{"formula": "MnBiO4", "sg": "Cmmm", "case": "(010) surface, 10.1 Å film", "xc": "r2SCAN meta-GGA", "net spin moment [μ_B/atom]": 0.44}
{"formula": "HNiOCl", "sg": "P63mc", "case": "(11-20) surface plane, 5.0 Å film", "xc": "r2SCAN+rVV10", "net spin moment [μ_B/atom]": 0.50}
{"formula": "PuCu2Si2", "sg": "I4/mmm", "case": "(100) surface plane, 7.9 Å film", "xc": "r2SCAN meta-GGA", "remark": "not the ground state; doubtful: the cell isn't fully relaxed", "net spin moment [μ_B/atom]": 1.10}
{"formula": "Fe4Co3", "sg": "R-3m", "xc": "DFT-LDA", "net spin moment [μ_B/atom]": 2.22}